At the harmonic transition-state theory on r²SCAN+rVV10//rev-vdW-DF2 level, H transfer to the surface, BH2OC(CH3)(CHC(CH3)(O))* → BHOC(CH3)(CHC(CH3)(O))* + H*, on Ir(111) (remark: the same calculation in rev-vdW-DF2 missed its lab check on barriers; a lower, chelated state may have been missed; the barrier may be far too high, as the path may not begin at the reactant's lowest pose; an earlier saddle may be higher) shows a base-10 logarithm of the forward reaction rate constant in s⁻¹ at 200 °C of 8.1, a base-10 logarithm of the forward reaction rate constant in s⁻¹ at 300 °C of 9.0 and a base-10 logarithm of the forward reaction rate constant in s⁻¹ at 400 °C of 9.6.

At the harmonic transition-state theory on r²SCAN+rVV10//rev-vdW-DF2 level, the N2H4* → 2 NH2* step on Ru(0001) bearing an adlayer of 2.0 CH2CHCHCH2/nm² (1.02 nm² surface supercell) (remark: the same calculation in rev-vdW-DF2 missed its lab check on clean surfaces' barriers) shows a base-10 logarithm of the forward reaction rate constant in s⁻¹ at 200 °C of 8.8, a base-10 logarithm of the forward reaction rate constant in s⁻¹ at 300 °C of 9.6, a base-10 logarithm of the forward reaction rate constant in s⁻¹ at 400 °C of 10.1 and a log10 of the reverse rate constant in s⁻¹ at 300 °C, per site at unit coverages of -9.2.